Calculated properties

formula & symmetry & system & theory & result \\
\hline
Zr2IrCo & R-3m & - & PET-OMat-S (machine-learned potential) & shear modulus (VRH average) 32.99 GPa; aggregate Young's modulus Y (VRH) 92.82 GPa; Voigt-Reuss-Hill Poisson ratio ν_VRH 0.407; longitudinal sound velocity vl (polycrystalline) 4.490 km/s; shear sound speed (polycrystalline) 1.779 km/s; θD from the mean sound velocity 232.2 K \\
V7Ag & I4/mmm & - & MACE-MPA-0 (machine-learned potential) & shear modulus (VRH average) 41.44 GPa; aggregate Young's modulus Y (VRH) 113.3 GPa; C11 191.9 GPa; C12 115.5 GPa; C13 116.3 GPa; C33 198.0 GPa \\
Th2NAsO & P1 & - & MACE-MPA-0+D3(BJ) (machine-learned potential) & shear modulus (VRH average) 66.59 GPa; aggregate Young's modulus Y (VRH) 169.3 GPa; highest zone-center phonon frequency of the computed cell 483.4 cm⁻¹; energy relative to the P3m1 ordering 0.550 meV/atom; Voigt-Reuss-Hill Poisson ratio ν_VRH 0.272; longitudinal sound velocity vl (polycrystalline) 4.673 km/s \\
CsPdO6Br & P312 & on the lattice of CsPdO6I & SevenNet-l3i5 (machine-learned potential) & shear modulus (VRH average) 15.77 GPa; aggregate Young's modulus Y (VRH) 41.22 GPa; C11 106.0 GPa; C12 51.53 GPa; C13 10.29 GPa; C33 33.77 GPa \\